Computed values

1. 4H-SiC (P6₃mc), point defect Sc_{C}, 4H polytype, hexagonal C site, charge state +1, Sc relaxed off-center, resembling a vacancy-interstitial pair, free-carrier scattering neglected, defect concentration 1×10²⁰ cm⁻³, RTA at 300 K: HSE06 (partly with r²SCAN force constants) + T-matrix and Boltzmann transport (remark: the same calculation in r2SCAN missed its lab check on dopants that give free carriers; the defect's scattering is probably a little low; from a small supercell, whose images affect the defect strongly) frequency at which the cumulative κ_L reaches 50% of its total 2.4 THz, cutoff phonon mean free path for 50% accumulation of κ_lat 2000 nm